Computed values

aluminum nitride (AlN), manganese substituting for aluminum, charge +2, spin 1, about C3v symmetry, nucleus: Al with 4 N at 1.86 to 1.98 Å, 3.15 Å from the atom with the most spin, mean of 6 alike / DD-PBE0 on HSE06 geometries / e²qQ/h of ²⁷Al: 8.69 MHz / Voronoi spin population of the atom: 0.006 electrons
alpha-alumina (R-3c), calcium substituting for aluminum, charge 0, spin 1/2, about C1 symmetry, nucleus: Al with 6 O at 1.80 to 2.15 Å, 1.86 Å from the atom with the most spin / DD-PBE0 on HSE06 geometries / e²qQ/h of ²⁷Al: -6.48 MHz / Voronoi spin population of the atom: -0.008 electrons